Computed values

We ran r²SCAN+U, from the elastic constants on AgMn(PO4)2 [P21/c, monoclinic] and found that its polycrystalline longitudinal sound velocity is 5.89 km s⁻¹, its S-wave velocity VS of the polycrystalline aggregate is 3.34 km s⁻¹ and its Debye temperature θD calculated from elastic constants is 471 K.
When BeSnP2 [I-42d] is calculated with r²SCAN, from the elastic constants, the polycrystalline longitudinal sound velocity is 6.20 km s⁻¹, the S-wave velocity VS of the polycrystalline aggregate is 3.73 km s⁻¹ and the Debye temperature θD calculated from elastic constants is 451 K.
We ran r²SCAN+rVV10, from the elastic constants on Bi2Sb2Te3Se3 [R3m, rhombohedral] and found that its polycrystalline longitudinal sound velocity is 2.90 km s⁻¹, its S-wave velocity VS of the polycrystalline aggregate is 1.69 km s⁻¹ and its Debye temperature θD calculated from elastic constants is 171 K.
When Al2TeS2 [I41md] is calculated with r²SCAN, from the elastic constants, the polycrystalline longitudinal sound velocity is 4.42 km s⁻¹, the S-wave velocity VS of the polycrystalline aggregate is 2.69 km s⁻¹ and the Debye temperature θD calculated from elastic constants is 299 K.
When hafnium carbodiimide (Hf(CN2)2) [Pbcn, orthorhombic] is calculated with r²SCAN, from the elastic constants, the polycrystalline longitudinal sound velocity is 4.70 km s⁻¹, the S-wave velocity VS of the polycrystalline aggregate is 2.29 km s⁻¹ and the Debye temperature θD calculated from elastic constants is 281 K.
We ran r²SCAN+U, from the elastic constants on Mn2Ge3O8 [C2/m] and found that its polycrystalline longitudinal sound velocity is 6.67 km s⁻¹, its S-wave velocity VS of the polycrystalline aggregate is 3.24 km s⁻¹ and its Debye temperature θD calculated from elastic constants is 467 K.
We ran r²SCAN+U+rVV10, from the elastic constants on Ti8O13 [P-1, triclinic] and found that its polycrystalline longitudinal sound velocity is 8.08 km s⁻¹, its S-wave velocity VS of the polycrystalline aggregate is 4.08 km s⁻¹ and its Debye temperature θD calculated from elastic constants is 610 K.
When MgTeO4 [P21/c, monoclinic] is calculated with r²SCAN, from the elastic constants, the polycrystalline longitudinal sound velocity is 7.18 km s⁻¹, the S-wave velocity VS of the polycrystalline aggregate is 4.24 km s⁻¹ and the Debye temperature θD calculated from elastic constants is 614 K.
We ran r²SCAN, from the elastic constants on Zr3GeO8 [I-42m, tetragonal] and found that its polycrystalline longitudinal sound velocity is 7.14 km s⁻¹, its S-wave velocity VS of the polycrystalline aggregate is 3.28 km s⁻¹ and its Debye temperature θD calculated from elastic constants is 476 K.
We ran r²SCAN, from the elastic constants on zinc-blende indium phosphide and found that its polycrystalline longitudinal sound velocity is 4.93 km s⁻¹, its S-wave velocity VS of the polycrystalline aggregate is 2.70 km s⁻¹ and its Debye temperature θD calculated from elastic constants is 301 K. In experiments on it, the longitudinal speed of sound is 5.13 km/s, the transverse speed of sound is 3.08 km/s and the Debye temperature is 412 K (sphalerite, 140 K, calorimetric, from heat capacity at the stated temperature).
We ran r²SCAN, from the elastic constants on CsYHgSe3 [Cmcm, orthorhombic] and found that its polycrystalline longitudinal sound velocity is 2.85 km s⁻¹, its S-wave velocity VS of the polycrystalline aggregate is 1.67 km s⁻¹ and its Debye temperature θD calculated from elastic constants is 169 K.
When scandium tellurate (Sc2TeO6) [P42/mnm, tetragonal] is calculated with r²SCAN, from the elastic constants, the polycrystalline longitudinal sound velocity is 8.05 km s⁻¹, the S-wave velocity VS of the polycrystalline aggregate is 4.43 km s⁻¹ and the Debye temperature θD calculated from elastic constants is 634 K.
When CaGe2O5 [P-1] is calculated with r²SCAN, from the elastic constants, the polycrystalline longitudinal sound velocity is 6.76 km s⁻¹, the S-wave velocity VS of the polycrystalline aggregate is 3.65 km s⁻¹ and the Debye temperature θD calculated from elastic constants is 532 K.
We ran r²SCAN, from the elastic constants on GaSiO3 [P-31m, trigonal] and found that its polycrystalline longitudinal sound velocity is 7.90 km s⁻¹, its S-wave velocity VS of the polycrystalline aggregate is 4.33 km s⁻¹ and its Debye temperature θD calculated from elastic constants is 614 K.
When Ca3AlAs3 [Pnma, orthorhombic] is calculated with r²SCAN, from the elastic constants, the polycrystalline longitudinal sound velocity is 5.12 km s⁻¹, the S-wave velocity VS of the polycrystalline aggregate is 3.03 km s⁻¹ and the Debye temperature θD calculated from elastic constants is 343 K.
When manganese(II,III) oxide (Mn3O4) [I41/amd, tetragonal] is calculated with r²SCAN+U, from the elastic constants, the polycrystalline longitudinal sound velocity is 6.59 km s⁻¹, the S-wave velocity VS of the polycrystalline aggregate is 3.21 km s⁻¹ and the Debye temperature θD calculated from elastic constants is 473 K.
We ran r²SCAN, from the elastic constants on Al2Si2O7 [P21/c] and found that its polycrystalline longitudinal sound velocity is 9.11 km s⁻¹, its S-wave velocity VS of the polycrystalline aggregate is 5.23 km s⁻¹ and its Debye temperature θD calculated from elastic constants is 789 K.
When MgZn4O5 [P3m1, trigonal] is calculated with r²SCAN, from the elastic constants, the polycrystalline longitudinal sound velocity is 6.28 km s⁻¹, the S-wave velocity VS of the polycrystalline aggregate is 2.92 km s⁻¹ and the Debye temperature θD calculated from elastic constants is 429 K.
When EuY2O4 [Fd-3m, cubic] is calculated with r²SCAN, from the elastic constants, the polycrystalline longitudinal sound velocity is 5.64 km s⁻¹, the S-wave velocity VS of the polycrystalline aggregate is 2.85 km s⁻¹ and the Debye temperature θD calculated from elastic constants is 373 K.
When potassium metaborate (KBO2) [R-3c, rhombohedral] is calculated with r²SCAN, from the elastic constants, the polycrystalline longitudinal sound velocity is 4.92 km s⁻¹, the S-wave velocity VS of the polycrystalline aggregate is 2.54 km s⁻¹ and the Debye temperature θD calculated from elastic constants is 339 K.
When Sc2MoO6 [P42/mnm] is calculated with r²SCAN+U, from the elastic constants, the polycrystalline longitudinal sound velocity is 8.43 km s⁻¹, the S-wave velocity VS of the polycrystalline aggregate is 4.49 km s⁻¹ and the Debye temperature θD calculated from elastic constants is 644 K.
We ran r²SCAN, from the elastic constants on ScGaN2 [Pna21] and found that its polycrystalline longitudinal sound velocity is 7.25 km s⁻¹, its S-wave velocity VS of the polycrystalline aggregate is 3.59 km s⁻¹ and its Debye temperature θD calculated from elastic constants is 511 K.
When Ra5MoN5 [C2/m, monoclinic] is calculated with r²SCAN+rVV10, from the elastic constants, the polycrystalline longitudinal sound velocity is 2.71 km s⁻¹, the S-wave velocity VS of the polycrystalline aggregate is 1.47 km s⁻¹ and the Debye temperature θD calculated from elastic constants is 157 K.
When Mg2SnSiN4 [I-42m, tetragonal] is calculated with r²SCAN, from the elastic constants, the polycrystalline longitudinal sound velocity is 8.04 km s⁻¹, the S-wave velocity VS of the polycrystalline aggregate is 4.48 km s⁻¹ and the Debye temperature θD calculated from elastic constants is 638 K.
We ran r²SCAN, from the elastic constants on Ta12MoO33 [C2] and found that its polycrystalline longitudinal sound velocity is 6.35 km s⁻¹, its S-wave velocity VS of the polycrystalline aggregate is 3.30 km s⁻¹ and its Debye temperature θD calculated from elastic constants is 446 K.
We ran r²SCAN, from the elastic constants on defect chalcopyrite zinc gallium selenide and found that its polycrystalline longitudinal sound velocity is 3.99 km s⁻¹, its S-wave velocity VS of the polycrystalline aggregate is 2.33 km s⁻¹ and its Debye temperature θD calculated from elastic constants is 262 K.
We ran r²SCAN, from the elastic constants on Ca2BiScO6 [P21/c, monoclinic] and found that its polycrystalline longitudinal sound velocity is 6.75 km s⁻¹, its S-wave velocity VS of the polycrystalline aggregate is 3.80 km s⁻¹ and its Debye temperature θD calculated from elastic constants is 537 K.
When La2Si3O9 [P63/m, hexagonal] is calculated with r²SCAN, from the elastic constants, the polycrystalline longitudinal sound velocity is 4.96 km s⁻¹, the S-wave velocity VS of the polycrystalline aggregate is 2.77 km s⁻¹ and the Debye temperature θD calculated from elastic constants is 376 K.
We ran r²SCAN, from the elastic constants on InGaO3 II and found that its polycrystalline longitudinal sound velocity is 6.78 km s⁻¹, its S-wave velocity VS of the polycrystalline aggregate is 3.52 km s⁻¹ and its Debye temperature θD calculated from elastic constants is 518 K.
When Sc2GeTe4 [C2/m, monoclinic] is calculated with r²SCAN, from the elastic constants, the polycrystalline longitudinal sound velocity is 3.71 km s⁻¹, the S-wave velocity VS of the polycrystalline aggregate is 2.13 km s⁻¹ and the Debye temperature θD calculated from elastic constants is 226 K.
We ran r²SCAN+rVV10, from the elastic constants on LiAlSe2 [I-42d] and found that its polycrystalline longitudinal sound velocity is 4.44 km s⁻¹, its S-wave velocity VS of the polycrystalline aggregate is 2.37 km s⁻¹ and its Debye temperature θD calculated from elastic constants is 275 K.
We ran r²SCAN, from the elastic constants on KYBeF6 [P21/m, monoclinic] and found that its polycrystalline longitudinal sound velocity is 5.01 km s⁻¹, its S-wave velocity VS of the polycrystalline aggregate is 2.76 km s⁻¹ and its Debye temperature θD calculated from elastic constants is 383 K.